Calculated properties

As on a Si site at the Σ5 (310)[001] symmetric tilt grain boundary of CaF2-type CoSi₂, solute on the roomiest Si site, 0.89 nm² of boundary per solute atom / r²SCAN (remark: not checked against measurements) / solute binding energy relative to a substitutional site in bulk CoSi₂, negative if bound -0.73 eV
As incorporated on the Si sublattice where Si-terminated CoSi₂(111) meets Ta-terminated WC-type TaN(0001) in a coincidence lattice, areal solute density 1/0.86 nm⁻², commensurate 7:12 surface cells, θ = 10.9°, ε(TaN) = -2.2%, -2.2% / PBEsol (remark: not checked against measurements; an idealized interface, with no sites tried inside the TaN) / segregation energy at the most stable site, relative to a substitutional site in bulk CoSi₂ (negative = favorable segregation) -0.40 eV